{"compound": "elementary step SiH2N(C(CH3)(NCH3))(CH3)* → SiH2* + Me-amd* on the (111) surface of nickel", "system": "Me-amd: N,N'-dimethylacetamidinate", "method": "optB88-vdW//rev-vdW-DF2", "remark": "not checked against measurements", "ΔEr (each adsorbed species calculated separately) [eV]": 0.06}
{"compound": "dissociation step *COOH → *CO + *OH on the (110) facet of Mo", "method": "r2SCAN+rVV10//rev-vdW-DF2", "remark": "not checked against measurements", "ΔEr (each adsorbed species calculated separately) [eV]": -1.26}
{"compound": "a-Al2O3 with a surface OH coverage of 7.2 per nm²", "system": "reaction O-H* + HfCl4 → O-HfCl3* + HCl at a full inhibitor layer of butylphosphonic acid (bound by BuPO3H2 + OH* → PC4H10O3* + H2O; 5.4 per nm²), less one molecule per cell,, in-plane cell area 1.11 nm²", "method": "rev-vdW-DF2//r2SCAN+rVV10", "remark": "not checked against measurements; one patch of a glass that a learned potential made; the reference layer relaxed to a lower form; the slab has a lower form", "overall energy change of reaction from isolated reactants to isolated products [eV]": 0.48}
{"compound": "Pt(111) with 0.9 F/nm² on the terrace", "system": "etch step *PtF5 + *F → PtF6(g) (the Pt is an adatom, and takes F from the terrace), 1.07 nm² slab cell", "method": "RPBE//r2SCAN+rVV10", "remark": "not checked against measurements; its electronic state is in doubt; other bonds change too", "ΔE to the adsorbed final state, prior to desorption [eV]": 0.15}
{"compound": "a-HfO2 with a surface OH coverage of 6.7 per nm²", "system": "reaction O-H* + HfCl4 → O-HfCl3* + HCl, in-plane cell area 1.19 nm²", "method": "r2SCAN+rVV10", "remark": "not checked against measurements; one patch of a glass that a learned potential made", "ΔE_rxn (separated reactants → adsorbed products) [eV]": -1.74, "overall energy change of reaction from isolated reactants to isolated products [eV]": -1.46, "desorption energy of the gaseous by-product [eV]": 0.28}
{"compound": "the reaction SiH2CH3* → CH3* + SiH2* on Co/Si-terminated CoSi2(110)", "method": "r2SCAN+rVV10//rev-vdW-DF2", "remark": "not checked against measurements", "ΔEr (each adsorbed species calculated separately) [eV]": 0.25}
{"compound": "Ta(NH)Br4*-to-Ta(HBr)NBr3* step on an ε-TaN(10-11) slab terminated by N atoms", "method": "optB88-vdW//rev-vdW-DF2", "remark": "this method puts whole depositions too far uphill", "ΔEr (each adsorbed species calculated separately) [eV]": 1.51}
{"compound": "a-Si3N4 with 4.3 NH2/nm² and 4.3 NH/nm²", "system": "reaction N-H* + RuCpEt(CO)2 → N-RuEt(CO)2* + CpH (RuCpEt(CO)2 = dicarbonyl(cyclopentadienyl)(ethyl)ruthenium), in-plane cell area 1.16 nm²", "method": "HSE06-D3(BJ)//r2SCAN+rVV10", "remark": "not checked against measurements; its edge-sharing tetrahedra may be unusually reactive; one patch of a glass that a learned potential made; the slab has a lower form", "ΔE_rxn (separated reactants → adsorbed products) [eV]": 0.32, "overall energy change of reaction from isolated reactants to isolated products [eV]": 1.01, "desorption energy of the gaseous by-product [eV]": 0.70}
{"compound": "the reaction CH3CH(CH3)CH3* → CH3C(CH3)CH3* + H* on Ru(10-15)", "method": "optB88-vdW//rev-vdW-DF2", "remark": "not checked against measurements", "ΔEr (each adsorbed species calculated separately) [eV]": -0.17}
{"compound": "dissociation step *CHC(O)O → *CO2 + *CH on the (111) facet of Rh", "method": "r2SCAN+rVV10//rev-vdW-DF2", "remark": "not checked against measurements; the slab's lower magnetic state isn't used", "ΔEr (each adsorbed species calculated separately) [eV]": -0.69}
{"compound": "the reaction CH3OH* → CH2OH* + H* on Ir(211)", "method": "r2SCAN+rVV10//rev-vdW-DF2", "remark": "not checked against measurements", "ΔEr (each adsorbed species calculated separately) [eV]": -0.92}
{"compound": "decomposition of adsorbed Ti(cyclo[CCHCHCHCH]) to an adsorbed titanium atom and adsorbed cyclo[CCHCHCHCH] on the aluminum-terminated (110) surface of Al3Ti", "method": "RPBE//rev-vdW-DF2", "remark": "this method puts whole depositions too far uphill", "ΔEr (each adsorbed species calculated separately) [eV]": 1.87}